Within MS1, vanadium on the Nb site in HfTaNb (space group P3m1, No. 156) (site fraction 1/9) is found to have a density of electronic states g(E) within roughly 0.4 eV on either side of the Fermi level of 1.243 states/eV per atom.

Within HSE06, Si substituting for Ga in Mg8Ga (space group I4/mmm) (1 in 8) is found to have a density of electronic states g(E) within roughly 0.4 eV on either side of the Fermi level of 0.329 states/eV per atom.

Within r²SCAN, Co₃IrAl₃Ga (space group Pmmm, No. 47) is found to have a density of electronic states g(E) within roughly 0.4 eV on either side of the Fermi level of 0.329 states/eV per atom, a spin polarization near EF of 42.96 %, an isotropic shear modulus μ (Hill approximation) of 104.1 GPa, a Hill-averaged Young's modulus of 266.2 GPa, a maximum site-projected spin moment of 0.412 Bohr magnetons and an excess enthalpy over a mechanical mixture of Pmmm Co₃IrAl₄ and Pmmm Co₃IrGa₄ of -18.48 meV/atom.

Nb4Pd4Si3Ge (space group Pm) was studied in PBEsol, where its density of electronic states g(E) within roughly 0.4 eV on either side of the Fermi level equals 0.577 states/eV per atom and its excess enthalpy over a mechanical mixture of Pnma NbPdSi and Pnma NbPdGe equals -0.431 meV/atom.

Bi on the Mo site (Bi_Mo) (site 2 of 2) in VMo₂TaS₈ (space group Pmm2, No. 25) (site fraction 1/4) was studied in LDA, where its density of electronic states g(E) within roughly 0.4 eV on either side of the Fermi level equals 0.462 states/eV per atom.

Within PBEsol, Ta on the Sc site (TaSc) (14-fold site) in Mg₅Sc₃ (space group Cmmm, No. 65) (site fraction 1/12) is found to have a density of electronic states g(E) within roughly 0.4 eV on either side of the Fermi level of 0.853 states/eV per atom.

Cu on the Pt site (CuPt) (13-fold site) in Pt₂PdGe (space group Fmmm, No. 69) (site fraction 1/16) was studied in r²SCAN, where its density of electronic states g(E) within roughly 0.4 eV on either side of the Fermi level equals 0.303 states/eV per atom.

Within BEEF-vdW, Ag substituting for Au (site 1 of 2) in VAu3 (space group I4/mmm) (1 in 24) is found to have a density of electronic states g(E) within roughly 0.4 eV on either side of the Fermi level of 0.885 states/eV per atom, a cell spin magnetic moment of 0.026 Bohr magnetons and a maximum site-projected spin moment of 2.394 Bohr magnetons.

Sc on the Ti site (ScTi) in TiTaCo₃Cu (space group R3m, No. 160) (site fraction 1/4) was studied in optB88-vdW, where its density of electronic states g(E) within roughly 0.4 eV on either side of the Fermi level equals 1.313 states/eV per atom.

Hf2RhAu3 (space group P4mm) was studied in PBEsol, where its density of electronic states g(E) within roughly 0.4 eV on either side of the Fermi level equals 0.447 states/eV per atom.

Within HSE06, a neutral H interstitial in ZrCu2Sn (space group P63/mmc) (32-atom cell) is found to have a density of electronic states g(E) within roughly 0.4 eV on either side of the Fermi level of 0.259 states/eV per atom.

Within HSE06, Pb substituting for Sn in Ta3Sn (space group P4/mmm) (1 in 8) is found to have a density of electronic states g(E) within roughly 0.4 eV on either side of the Fermi level of 0.563 states/eV per atom.